Computed values

Task: estimate the r2SCAN result for Ca2Fe3As4 in #72.
Answer: ΔE_f -0.61 eV per atom

Q: What does optB86b-vdW give for TiNb2S6 in #8 (remark: the magnetic order is undecided)?
A: The magnetic moment is 0.17 μB/atom.

Task: estimate the r2SCAN+U+rVV10 result for NiPdCl4 in #11.
Answer: magnetic moment 0.33 μB/atom

Q: What does r2SCAN+U give for KCaMnO4 in #8?
A: The largest site-resolved magnetic moment is 1.54 μ_B, the μ_0M is 0.00 T and the energy gain of the FM state over the most stable alternative spin configuration is -2 meV per magnetic atom.

Q: What does PBE give for Eu2NbMoN4 in #10?
A: The atomic volume is 12.6 Å3/atom.

Task: estimate the r2SCAN result for KHg2In in #225.
Answer: magnetic moment 0.00 μB/atom

Q: What does HSE06 give for RaBaHf2O6 in #225?
A: The ΔE_f is -3.41 eV per atom.

Q: What does r2SCAN give for Mg2Cu in Fddd?
A: The crystal density is 3.50 g/cm3, the energy relative to competing phases is -32 meV atom⁻¹, the cohesive energy per atom is 2.53 eV per atom and the density of states at the Fermi level is 0.28 per eV per atom.

Task: estimate the r2SCAN+rVV10 result for CsCl-type VMn.
Answer: crystal density 6.81 g/cm3, energy relative to competing phases -59 meV atom⁻¹, cohesive energy per atom 4.43 eV per atom and density of states at the Fermi level 0.58 per eV per atom

Task: estimate the HSE06 result for Ra2HgBr6 in Fm-3m.
Answer: calculated minimum direct band gap 2.70 eV

Task: estimate the HSE06 result for Mg3Zr2Cl2F12 in #12.
Answer: calculated band gap E_g 5.79 eV

Task: estimate the G₀W₀@HSE06 result for Ge2SbTe2 in #160 (start: HSE06).
Answer: minimum direct G0W0 band gap (HSE06 starting point) 0.74 eV and minimum direct gap minus fundamental gap (G0W0 on HSE06) 0.31 eV

Q: What does HSE06 give for Cu2AlBS4 in #82?
A: The calculated band gap E_g is 3.02 eV.

Task: estimate the PBE result for CsAlVF6 in #74.
Answer: calculated band gap E_g 1.06 eV

Q: What does r2SCAN give for Ba3Y4O9 in #155?
A: The magnetic moment is 0.00 μB/atom.

Task: estimate the PBE result for potassium pentafluoroantimonate(III) in #63.
Answer: ΔE_f -2.62 eV per atom